DFT results

| Formula | Space group | Case | Method | Remark | Result |
|---|---|---|---|---|---|
| TlLuAsCl | - | ultrathin sheet | PET-MAD-S 1.6+D3(BJ) (machine-learned potential) | - | mean in-plane Young's modulus of the sheet 51.64 N/m |
| VGeSi | I4mm, No. 107 | on the lattice of WGeSi | LDA (VWN) | - | density of states within about 0.2 eV of the Fermi level 0.449 states/eV per atom; mean Fermi velocity 4.709 10⁵ m/s |
| CrSr$_{3}$O$_{4}$F | I4/mcm, No. 140 | - | PBE+U | - | largest spin moment on one atom 2.830 μB |
| Pd$_{6}$GeSi$_{2}$ | P$\bar{6}$, No. 174 | -1% uniaxial strain along [0001] | DFT (r2SCAN) | - | volume 14 Å³/atom |
| Ta2O5 | Cmmm | +2% biaxial strain in the (100) plane | DFT (PBE) | - | energy relative to the unstrained cell 15.53 meV/atom; mean in-plane stress, positive in tension 8.733 GPa |
| nickeline (nickel monoarsenide) | - | at 10 GPa | DFT (PBEsol) | - | lowest optical phonon at the zone centre (negative if imaginary) 136.3 cm⁻¹ |
| Ti$_{2}$VHfO$_{8}$ | P422, No. 89 | on the lattice of HfZrTi2O8 | DFT (PBE) | - | largest spin moment on one atom 1.082 μB |
| ZrSnO4 | Cmmm | -2% biaxial strain in the (010) plane | hybrid DFT (HSE06) | - | calculated smallest direct gap 4.190 eV |
| NbTa$_{3}$C$_{4}$ | I4/mmm, No. 139 | -2.25% uniaxial strain along [100], other dimensions held | PET-MAD-S 1.6 (machine-learned potential) | - | energy relative to the unstrained cell 11.88 meV/atom; uniaxial stress, positive in tension -15.79 GPa |
| VTa$_{2}$P$_{3}$ | P$\bar{6}$, No. 174 | - | DFT (PBE) | doubtful: it includes the strain energy of another functional's geometry | formation energy -0.3 eV/atom |
| PbInGd | P6$_{3}$/mmc, No. 194 | - | DFT (PBE) | - | density 9.229 g/cm³; mean distance to the nearest neighbour 3.221 Å; lattice constant a 5.316 Å; lattice constant c 7.048 Å; mean distance from the In site to its 3 nearest neighbours 3.069 Å |
| NaAuC2N2 | R-3 | at 5 GPa | r2SCAN+rVV10 | - | volume 15 Å³/atom |